Simulation summary

Within r²SCAN, an As dangling bond (backed by one Al, one Ga and one In) with added NH2 near the interface of Al2O3 on As-terminated In0.5Ga0.5As(001) (0.8 Å into the In0.5Ga0.5As from interface 2, the lower As-terminated (001) face of In0.5Ga0.5As against Al2O3) (remark: one site in one model; the defect moves or rebonds away from this site; the site was built around H, so may be tight; a lower structure may be missing; the passivant also bonds to other atoms; not checked against measurements) is found to have a ΔE of passivation with N₂ and H₂ molecular references at EF = E_midgap(In₀.₅Ga₀.₅As), negative = exothermic of -1.30 eV and a defect passivation reaction energy from NH₃ evolving 1/2 H₂, exothermic negative, EF at midgap of In₀.₅Ga₀.₅As of -0.31 eV.

Within HSE06, a near-interface O vacancy with added NH, for a-Al₂O₃ on a-In₃GaZn₂O₈ (0.4 Å into the amorphous In3GaZn2O8 from interface 1) (remark: one site in one model; a lower structure may be missing; the passivant doesn't stay bonded at the defect; includes a wider rearrangement of the stack; an unsure charge correction; not checked against measurements) is found to have a ΔE of passivation exchanging atoms with molecular N₂ and H₂ (negative means exothermic), EF = midgap of amorphous In₃GaZn₂O₈ of 0.58 eV and a passivation energy, NH₃ in and H₂ out, exothermic < 0, Fermi level at amorphous In₃GaZn₂O₈ mid-gap of 1.69 eV.